Calculated properties

- reaction MoO2(acac)2* → MoO2(acac)* + acac* on Mo(110) precovered with 24.0 B per nm², 1.75 nm² cell, acac: acetylacetonate: rev-vdW-DF2 (remark: this method missed its lab check on clean surfaces' barriers; the search may have missed a lower arrangement of the layer; the saddle is mainly another motion than the bond's breaking; it binds differently on the clean surface) energy of the transition state less that on the clean surface, both relative to the gas 4.19 eV
- step SiH(CH3)3* → Si(CH3)3* + H* on hfac-precovered Ir(111) (1.9 hfac/nm²), 1.61 nm² cell, hfac: hexafluoroacetylacetonate: r2SCAN+rVV10//rev-vdW-DF2 (remark: the same calculation in rev-vdW-DF2 missed its lab check on clean surfaces' barriers; the clean surface's value is doubtful; the clean surface's cell may differ in width; the top lies below the separated reactants or products) energy of the transition state less that on the clean surface, both relative to the gas -0.77 eV